First-principles data

According to PET-OMAD-S (machine-learned potential), Y2SiS (R-3m) has a c44 of 68.98 GPa, a Poisson's ratio (Hill) of 0.244, a polycrystalline longitudinal elastic wave velocity vl of 5.490 km/s, a speed of sound (shear waves, polycrystal) of 3.194 km/s and an elastic Debye temperature θD of 374.6 K.
According to PET-MAD-S 1.6 (machine-learned potential), PbGeSeTe (R3m) has a c44 of 22.03 GPa, a Poisson's ratio (Hill) of 0.248, a polycrystalline longitudinal elastic wave velocity vl of 2.704 km/s, a speed of sound (shear waves, polycrystal) of 1.566 km/s and an elastic Debye temperature θD of 167.4 K.
At the MACE-MPA-0 (machine-learned potential) level, V3CrB8 (P6/mmm, no. 191) shows a c44 of 223.7 GPa, an ω_max(Γ) of the simulation cell of 954.4 cm-1, a ΔE_mix vs. P6/mmm VB2 and P6/mmm CrB2 of -13.47 meV/atom, a Poisson's ratio (Hill) of 0.198, a polycrystalline longitudinal elastic wave velocity vl of 10.87 km/s and a speed of sound (shear waves, polycrystal) of 6.669 km/s.
According to DFT (PBEsol), Mg4AlNbO8 (F-43m, no. 216) has a c44 of 96.22 GPa, a Poisson's ratio (Hill) of 0.279, a polycrystalline longitudinal elastic wave velocity vl of 8.274 km/s, a speed of sound (shear waves, polycrystal) of 4.584 km/s and an elastic Debye temperature θD of 695.4 K.
According to PET-OMat-S (machine-learned potential), VMo4 (R-3m, no. 166) has a c44 of 117.0 GPa, a Poisson's ratio (Hill) of 0.316, a polycrystalline longitudinal elastic wave velocity vl of 6.279 km/s, a speed of sound (shear waves, polycrystal) of 3.256 km/s and an elastic Debye temperature θD of 437.1 K.
At the MACE-MPA-0 (machine-learned potential) level, LaScSbTe (R3m, no. 160) shows a c44 of 43.83 GPa, a Poisson's ratio (Hill) of 0.272, a polycrystalline longitudinal elastic wave velocity vl of 3.980 km/s, a speed of sound (shear waves, polycrystal) of 2.228 km/s and an elastic Debye temperature θD of 237.8 K.
At the PBEsol+D3(BJ) level, SrAl2P2 (R-3m, no. 166) shows a c44 of 40.98 GPa, a Poisson's ratio (Hill) of 0.242, a polycrystalline longitudinal elastic wave velocity vl of 6.435 km/s, a speed of sound (shear waves, polycrystal) of 3.752 km/s and an elastic Debye temperature θD of 443.1 K.
At the PET-OMAD-S (machine-learned potential) level, GaAl2As2Sb (I-4m2, no. 119) shows a c44 of 42.48 GPa, a Poisson's ratio (Hill) of 0.269, an empirically estimated Vickers hardness of 4.888 GPa, a polycrystalline longitudinal elastic wave velocity vl of 4.820 km/s, a speed of sound (shear waves, polycrystal) of 2.711 km/s and an elastic Debye temperature θD of 307.8 K.
At the PET-MAD-S 1.6 (machine-learned potential) level, MgZn3Se2Te2 (P3m1) shows a c44 of 17.57 GPa, a Poisson's ratio (Hill) of 0.300, a polycrystalline longitudinal elastic wave velocity vl of 3.941 km/s, a speed of sound (shear waves, polycrystal) of 2.105 km/s and an elastic Debye temperature θD of 234.3 K.
At the PET-OMAD-S (machine-learned potential) level, ordered In0.5Al0.5As0.25P0.75 (P-4m2, no. 115) shows a c44 of 44.71 GPa, a Poisson's ratio (Hill) of 0.290, an empirically estimated Vickers hardness of 5.160 GPa, a polycrystalline longitudinal elastic wave velocity vl of 5.373 km/s, a speed of sound (shear waves, polycrystal) of 2.923 km/s and an elastic Debye temperature θD of 339.3 K.
At the PET-OMAD-S (machine-learned potential) level, In3Al4P7 (R3m, no. 160) shows a c44 of 30.24 GPa, a Poisson's ratio (Hill) of 0.297, an empirically estimated Vickers hardness of 5.269 GPa, a polycrystalline longitudinal elastic wave velocity vl of 5.851 km/s, a speed of sound (shear waves, polycrystal) of 3.143 km/s and an elastic Debye temperature θD of 370.3 K.
According to MACE-MPA-0 (machine-learned potential), Ta4W5 (P-3m1) has a c44 of 126.4 GPa, a Poisson's ratio (Hill) of 0.341, a polycrystalline longitudinal elastic wave velocity vl of 5.068 km/s, a speed of sound (shear waves, polycrystal) of 2.489 km/s and an elastic Debye temperature θD of 324.1 K.